Bi4Pt3Th3 (I-43d, #220) was studied in DFT-r2SCAN, where its volumetric mass density equals 13.65 g/cm^3, its signed distance to the hull of all other phases (positive above) equals -134 meV per atom and its cohesive energy per atom equals 5.43 eV per atom. Within DFT-r2SCAN, CrW2B5 (Amm2, #38) is found to have a shear elastic modulus of 227.3 GPa and a Young modulus of 544 GPa. TaFeSr2O6 (P21/c, #14) was studied in DFT-r2SCAN, where its volumetric mass density equals 6.74 g/cm^3, its signed distance to the hull of all other phases (positive above) equals -33 meV per atom and its cohesive energy per atom equals 6.27 eV per atom. antiperovskite GaCr3N (ISPIN = 1) was studied in DFT-r2SCAN, where its shear elastic modulus equals 127 GPa and its Young modulus equals 327 GPa. Within DFT-r2SCAN, MoNpB4 (Cmmm, #65) is found to have a magnetic moment of 0.00 μB/atom. GeNBr (Pca21, #29) was studied in rev-vdW-DF2, where its computed ΔE (lowest direct gap − fundamental gap, free-standing 1L) equals 0.00 eV, its depth of the highest occupied state below the vacuum level in an isolated layer equals 6.93 eV, its vacuum level difference across the freestanding monolayer equals 0.00 eV, its computed Eg(monolayer) − Eg(bulk) equals 0.30 eV and its net sheet magnetisation of a free-standing layer equals 0 μB per nm². Ce3Ni2Ge2N3 (I4/mmm) was studied in DFT-r2SCAN, where its formation energy per atom equals -1.11 eV per atom. Zn2Co15Lu2 (R-3m, #166) was studied in DFT-r2SCAN, where its volumetric mass density equals 9.47 g/cm^3, its signed distance to the hull of all other phases (positive above) equals 33 meV per atom, its cohesive energy per atom equals 4.42 eV per atom and its Fermi-level density of states equals 0.76 per eV per atom. Within DFT-PBE, EuNi4B (P6/mmm) is found to have a B0 of 139 GPa. Within DFT-PBEsol, Ag3Au5Se4 (P1) is found to have a magnetic moment of 0.00 μB/atom. Within DFT-r2SCAN, TcNb5Si2 (I4/mcm, #140) is found to have a formation energy per atom of -0.40 eV per atom. CrAlO3 (R-3, #148) was studied in r2SCAN+U, where its atomic volume equals 9.1 A^3/atom.